Calculated properties

hexagonal BN, interstitial hydrogen atom, at the measured lattice, charge +1, C3v symmetry, atom: the defect's H, with 1 N as neighbours / r2SCAN / distance H···N (to the nearest acceptor that the N-H faces): 2.5 Å / distance N···N (to the nearest acceptor that the N-H faces): 3.41 Å / angle N-H···N (to the nearest acceptor that the N-H faces): 146 degrees